DFT results

Ge4Sn3Si3C6 [Cm]
functional: PBEsol
E_f: 0.48 eV atom⁻¹

AlGa5N5P [P1]
functional: PET-OMat-S+D3(BJ) (machine-learned potential)
E_f: -0.58 eV atom⁻¹

gamma-Mg2GeO4, substitutional Si on the O site (Si_O), 1 in 32
functional: r²SCAN
remark: doubtful
calculated widest gap in the density of states around E_F: 1.506 eV
measured: Mg2GeO4 (spinel, Fd-3m): optical gap 5.1 eV (film, spectroscopic ellipsometry)

HgZn3SeTe3 [Amm2], substitutional Ga on the Zn site (Ga_Zn) (next to 1 Se and 3 Te), 1 in 12
functional: SG4
calculated gap between the highest occupied and lowest unoccupied levels: 0.000 eV